Calculated properties

ordered W₀.₈₇₅Mo₀.₁₂₅ (space group Im3̄m), at 300 kelvin
functional: DFT (r2SCAN)
cubic force at classical thermal amplitudes (% of harmonic): 8
percentage share of four-phonon interactions in the scattering of heat-conducting phonons: 8

sodium hexachloromolybdate(III) (Na₃MoCl₆) (space group P3̄1c), at 300 kelvin
functional: r2SCAN+U+rVV10
cubic force at classical thermal amplitudes (% of harmonic): 25
percentage share of four-phonon interactions in the scattering of heat-conducting phonons: 14
percentage contribution of tunneling to thermal conductivity: 26